LaYAl$_2$O$_6$ [No. 44], -0.8% uniaxial strain along [100] by r2SCAN meta-GGA → volume 10.5 Å³ per atom
PtLi$_8$ [No. 139] by SOGGA11 → volume 14.7 Å³ per atom